With optB86b-vdW, we obtain for the (11-20) surface of InAl3As2Sb2 (space group R3m) (10.6 Å film) (remark: doubtful: it includes the strain energy of another functional's geometry) a γ_surf of 0.69 J/m².
With r2SCAN+SOC, we obtain for the (001) facet of orthorhombic Zr₂TiRh₃ (space group No. 71) (21.9 Å thin film) (remark: doubtful: it includes the strain energy of another functional's geometry) a γ_surf of 1.61 J/m².
Calculations on the (100) surface of U2Ir2Sn (space group P4/mbm) (11.4 Å film) with DFT (r2SCAN) (remark: doubtful: it includes the strain energy of another functional's geometry) yield a γ_surf of 1.64 J/m².
Calculations on the (112̄0) facet of rhombohedral PdZnF₆ (space group No. 148) (5.0 Å thin film) with DFT-PBEsol yield a γ_surf of 0.72 J/m².
With MACE-MPA-0 (machine-learned potential), we obtain for the (110) surface of Au2GaSn2 (space group Cmc21) (8.1 Å film) a γ_surf of 0.44 J/m².
Calculations on the (101̄0) facet of trigonal MgCd₂S₃ (space group No. 164) (6.5 Å thin film) with DFT-PBEsol yield a γ_surf of 0.92 J/m².
With DFT (LDA), we obtain for the (101̄0) facet of rhombohedral LiSnS₂ (space group No. 166) (5.4 Å thin film) (remark: doubtful: it includes the strain energy of another functional's geometry) a γ_surf of 0.54 J/m².
Calculations on the (10-10) surface of La3Rh2CuIn3 (space group P-62m) (13.0 Å film) with HSEsol (remark: doubtful: it includes the strain energy of another functional's geometry) yield a γ_surf of 1.15 J/m².
Calculations on the (100) surface of perovskite LuGaO3 (space group Pnma) (5.5 Å film) with HISS (remark: doubtful: it includes the strain energy of another functional's geometry) yield a γ_surf of 1.43 J/m².
Calculations on the (100) facet of tetragonal RuRh₂Pt (space group No. 119) (9.5 Å thin film) with hybrid DFT (HSE06) (remark: doubtful: it includes the strain energy of another functional's geometry) yield a γ_surf of 2.75 J/m².
Calculations on the (100) surface of SrCo2Ga5 (space group Immm) (9.9 Å film) with MACE-MPA-0 (machine-learned potential) yield a γ_surf of 1.00 J/m².
Calculations on the (100) surface of HfZr2N (space group Immm) (9.9 Å film) with optB88-vdW (remark: doubtful: it includes the strain energy of another functional's geometry) yield a γ_surf of 2.31 J/m².